DFT results

formula  symmetry  theory  remark  enthalpy of mixing ΔH_mix from the Fm-3m end members Tl2MnBr6 and Tl2MnCl6 [meV/atom]
Tl2MnBr4Cl2  I4/mmm  PBEsol  doubtful: the cell and its end members may not have kept one structure  -0.677
Tl2MnBrCl5  I4mm  HSE06  doubtful: it includes the strain energy of another functional's geometry  0.590